BaCuPdF6 [C2] was studied in r²SCAN+U, where its 5p orbital population per Ba atom (occupied states) equals 5.9, its band center ε_5p − E_VBM of occupied Ba states equals -10.52 eV, its 3d orbital population per Cu atom (occupied states) equals 9.1, its band center ε_3d − E_VBM of occupied Cu states equals -3.47 eV, its 4d orbital population per Pd atom (occupied states) equals 8.3 and its band center ε_4d − E_VBM of occupied Pd states equals -1.53 eV.

antifluorite Rh2P was studied in DFT (r2SCAN), where its 4d orbital population per Rh atom (occupied states) equals 8.2, its normalized first moment of the occupied Rh 4d projected density of states about EF equals -3.01 eV, its 3p orbital population per P atom (occupied states) equals 3.3 and its normalized first moment of the occupied P 3p projected density of states about EF equals -5.80 eV.

Within r²SCAN+rVV10, monoclinic BiAlTe3 [P21/m] is found to have a 6s orbital population per Bi atom (occupied states) of 2.0, a band center ε_6s − E_VBM of occupied Bi states of -10.90 eV, a 6p orbital population per Bi atom (occupied states) of 2.6, a 3p orbital population per Al atom (occupied states) of 1.8, a 5s orbital population per Te atom (occupied states) of 1.8 and a band center ε_5s − E_VBM of occupied Te states of -11.01 eV.

Rh4Sb3As [Pm] was studied in DFT (r2SCAN), where its 4s orbital population per As atom (occupied states) equals 1.7, its normalized first moment of the occupied As 4s projected density of states about EF equals -11.99 eV, its 4p orbital population per As atom (occupied states) equals 3.4 and its normalized first moment of the occupied As 4p projected density of states about EF equals -4.57 eV.

Na4Sc3VO8 [R-3m] was studied in r²SCAN+U, where its 3d orbital population per Sc atom (occupied states) equals 1.2, its band center ε_3d − E_VBM of occupied Sc states equals -3.93 eV, its 3d orbital population per V atom (occupied states) equals 3.1, its band center ε_3d − E_VBM of occupied V states equals -2.13 eV, its 2p orbital population per O atom (occupied states) equals 5.1 and its band center ε_2p − E_VBM of occupied O states equals -3.44 eV.

monoclinic La6FeRh2 [P21/c] was studied in DFT (r2SCAN), where its 4d orbital population per Rh atom (occupied states) equals 8.3 and its normalized first moment of the occupied Rh 4d projected density of states about EF equals -2.53 eV.

Within r²SCAN+U, CaGe2VO7 [C2] is found to have a 2p orbital population per O atom (occupied states) of 5.0 and a band center ε_2p − E_VBM of occupied O states of -3.34 eV.

cubic In2GeF6 [Fm-3m] was studied in DFT (r2SCAN), where its 5s orbital population per In atom (occupied states) equals 1.9, its band center ε_5s − E_VBM of occupied In states equals -0.84 eV, its 5p orbital population per In atom (occupied states) equals 0.4, its band center ε_5p − E_VBM of occupied In states equals -3.87 eV, its 4s orbital population per Ge atom (occupied states) equals 0.5 and its band center ε_4s − E_VBM of occupied Ge states equals -8.59 eV.